First-principles data

[r²SCAN+rVV10] clean Si(001)-2×1, strained by +3.0% in its plane, reaction Bi (adatom) + Si (top layer) → Bi (top layer) + Si (adatom) (incorporation of an adatom), 2.51 nm² cell (remark: not checked against measurements; a bare dimer is flat rather than buckled in some state; on this stretched face a flat dimer may be lower): incorporation energy (negative if favourable) = -0.21 eV